| formula | system | method | remark | transition-state C–H bond length for the bond being broken [Å] | imaginary frequency of the transition state (magnitude, rigid slab) [cm^-1] | net Bader charge of the adsorbate at the transition state [e] | ΔE_ZPE‡ for the forward reaction [eV] |
|---|---|---|---|---|---|---|---|
| elementary step cyclo[CCHCH₂CHCCHCH₂CH]* → cyclo[CCCH₂CHCCHCH₂CH]* + H* on the Pt(111) surface | - | rev-vdW-DF2 | - | 1.51 | 858 | -0.05 | -0.14 |
| CH₃NHCH₂(a) → CH₃NHCH(a) + H(a) on CoSi₂(110)-Co/Si | - | rev-vdW-DF2 | the barrier may be too low, as DFT didn't follow the whole path | 1.68 | 766 | -1.06 | -0.18 |
| the reaction hfac* → CF3C(O)CC(CF3)O* + H* on Al/Cu-terminated θ-CuAl2(101) | hfac: hexafluoroacetylacetonate | rev-vdW-DF2 | the surface itself rearranges | 1.63 | 1254 | -3.28 | -0.18 |
| CH₃C(CH₂)CH₃(a) → CH₃C(CH₂)CH₂(a) + H(a) on RuAl(110)-Al/Ru | - | rev-vdW-DF2 | - | 1.39 | 547 | -0.31 | -0.11 |
| CH₃OH* → CH₂OH* + H* on Ru(101̄5) precovered with 8.9 O/nm² | 1.35 nm² cell | rev-vdW-DF2 | the layer rearranges into a higher form than its reference, and a lower one may exist; the search may have missed a lower arrangement of the layer | 1.54 | 839 | 0.08 | -0.16 |
| CH₃O(a) → HCHO(a) + H(a) on HfN(100)-Hf/N | - | rev-vdW-DF2 | - | 2.52 | 126 | -0.90 | -0.19 |
| reaction Ir(MeCp)(cod)* → Ir(cyclo[C(CH2)CHCHCHCH])(cod)* + H* on Ir(211) precovered with 7.7 CO per nm² | 1.82 nm² cell, cod: 1,5-cyclooctadiene | rev-vdW-DF2 | - | 1.43 | 487 | 0.53 | -0.11 |
| the reaction Co(iPr-dad)2* → Co(CH3CH(CH3)NCHCNCH(CH3)CH3)(iPr-dad)* + H* on Co/Si-terminated CoSi(100) precovered with 10.2 H per nm² | 1.56 nm² cell, iPr-dad: 1,4-diisopropyl-1,4-diazabutadiene | rev-vdW-DF2 | - | 1.73 | 602 | 0.15 | -0.17 |